Calculated properties

Compound & Space group & Theory & Enthalpy of formation [eV per atom] \\
\hline
aluminum telluride (AlTe) & P21/c & r2SCAN+rVV10 & -0.4 \\
La4FeCo3Si4 & P-42m & r²SCAN & -0.6 \\
Rb4SeS5 & Pmc21 & r2SCAN+rVV10 & -1.0 \\
Ba2LuZrHO5 & Pmma & r²SCAN & -3.1 \\
FrRb11(OCN)11(SCN) & P1 & r2SCANh & -1.0 \\
Si7Se4S10 & Ibam & r2SCAN+rVV10 & -0.7 \\
ThNi3 intermetallic & Cmcm & r2SCAN+rVV10 & -0.3 \\
CsHf2Ta5Bi intermetallic & P4/nmm & r2SCAN+rVV10 & -0.1 \\
Fe5CoGe6 & P2/m & r²SCAN & 0.0 \\
nickel aluminum hafnium oxide (NiAl16Hf7O40) & P1 & r2SCAN0 & -3.3 \\
CdIn3GeN5 & C2221 & r²SCAN & -0.1 \\
strontium lutetium niobium oxide (Sr2LuNbO6) & P21/c & r²SCAN & -3.4 \\
barium zirconium tungsten oxide (Ba4ZrW2O12) & R-3m & r²SCAN & -3.1 \\
AgMg6AlSn8(BO3)16 & R-3 & r²SCAN & -2.4 \\
Li2BaSrGa2N4 & P21/c & r2SCAN+rVV10 & -0.7 \\
scandium molybdenum silicide (ScMoSi62) & R3m & r²SCAN & 0.0 \\